Computed values

| Crystal | Symmetry | Case | Functional | Remark | Result |
|---|---|---|---|---|---|
| D03 Fe3Ga | - | Ti-on-Ga substitution (TiGa), substituted fraction x = 1/8 | DFT-PBEsol | doubtful | DOS near EF (about ±0.4 eV) 0.951 states/eV per atom; spin polarization P close to the Fermi level -23.47 %; M_tot per cell 46.12 Bohr magnetons; largest local magnetic moment (spin contribution) 2.479 Bohr magnetons |
| SrPO3F | P21/c | - | vdW-DF3-opt1 | - | reciprocal of the direction-averaged inverse hole effective mass 7.468 m_0 |